First-principles data

Compound, Space group, System, Functional, Theoretical density [g/cm³], Volumetric strain with respect to the ideal crystal with an equal number of sites (error bar of at least 0.5 percentage points) [%]
RuAl, Pm-3m, "randomly placed Zr atoms on Al sites, 11.8 per 100 lattice sites, or 24% of the Al sites", PBEsol, 8.43, 6.9